Calculated properties

HISS gives the B–Pt complex (B<sub>Si</sub>–Pt<sub>Si</sub>) in Si (net spin 1 μB at charge 0 and 0 μB at charge -1) (remark: such barriers missed their lab check, and real ones can be far lower) a Marcus electron-capture barrier, q = 0 of 0.40 eV and an E<sub>b</sub> (Marcus), hole capture, q = -1 of 1.44 eV.